Calculations on a vacancy in diamond cubic silicon (charge +1, spin 1/2, about D2d symmetry, nucleus: Si with 4 Si at 2.35 to 2.41 Å, 3.95 Å from the atom with the most spin, mean of 4 alike) with r²SCAN on HSE06 geometries (remark: the ground state is unsure; may not be the lowest state of this charge; not fully relaxed; not the lowest state that a search found; the isotropic part lacks core polarization) yield an isotropic ²⁹Si hyperfine coupling a of -5.78 MHz and an axial ²⁹Si hyperfine coupling b (A∥ = a + 2b) of -1.03 MHz.